Simulation summary

Q: What does DFT-r2SCAN give for PtTi$_{6}$ZrSi$_{8}$ in Pm (at 2.5 GPa)?
A: The average volume per atom is 15 Å³ per atom.

Task: estimate the PET-MAD-S 1.6+D3(BJ) (machine-learned potential) result for W$_{2}$CdMgO$_{8}$ in P2 (+3.6% uniaxial strain along [001]).
Answer: elastic strain energy 8.603 meV atom⁻¹ and longitudinal stress in uniaxial tension (+) or compression (−) 6.623 GPa

Q: What does SevenNet-0 (machine-learned potential) give for Cs4GaTaCl12 in R-3m (remark: without LO-TO splitting)?
A: The highest optical phonon frequency at Γ is 337 cm^-1.

Task: estimate the DFT-PBE result for ScYSi$_{2}$O$_{7}$ in C2/m (C2 order with 67% unlike pairs).
Answer: average volume per atom 12 Å³ per atom

Task: estimate the SevenNet-0 (machine-learned potential) result for ordered Hg$_{0.25}$Zn$_{0.75}$S in P3m1.
Answer: average volume per atom 22 Å³ per atom

Task: estimate the DFT-r2SCAN result for ordered ZnS$_{0.5}$Se$_{0.5}$ in P-4m2 (+2.25% biaxial strain in the (001) plane).
Answer: out-of-plane strain normal to (001) -2.702 %

Q: What does GFN1-xTB (tight binding) give for GeSi7 in Cmm2 (at 3 GPa) (remark: without LO-TO splitting)?
A: The highest optical phonon frequency at Γ is 494 cm^-1.

Task: estimate the DFT-r2SCAN result for Al$_{5}$Ag$_{2}$Ni in Pmm2 (+2.4% biaxial strain in the (001) plane).
Answer: N(E) within ~0.2 eV of E$_{F}$ 0.286 states/eV per atom